Calculated properties

According to RPBE//r²SCAN+rVV10, the reaction O-H* + Mn(EtCp)2 → O-Mn(EtCp)* + EtCpH (first ligand exchange) on hydroxylated monoclinic HfO2(-111), with 2.3 terminal OH and 2.3 bridging OH per nm² (1.31 nm² cell) (remark: r2SCAN+rVV10 missed its lab check on barriers; a lower path may exist) has an overall barrier (largest rise from any state to a later one, desorption included) of 1.61 eV.
At the r²SCAN+rVV10 level, the reaction O-Mg(C5H5)* + H2O2 → O-Mg(OOH)* + CpH (co-reactant's ligand exchange; following O-H* + MgCp2 → O-Mg(C5H5)* + CpH; the grafted Mg is bonded to one O and one OH of the surface) on (101)-oriented alpha-cristobalite SiO2 with a silanol number of 4.9 OH/nm2 (all single silanols) (lateral cell size 1.63 nm²) shows a Hirshfeld charge of the reacting O atom (at the transition state) of -0.13 e, a Hirshfeld charge of the reacting H atom (at the transition state) of 0.07 e, a highest occupied level of the slab (after the step, with any gaseous product gone, relative to vacuum) of -6.65 eV, a lowest unoccupied level of the slab (after the step, with any gaseous product gone, relative to vacuum) of -1.88 eV and a change in the cell's outward dipole (after the step, with any gaseous product gone, from the surface before the step) of -0.16 e Å.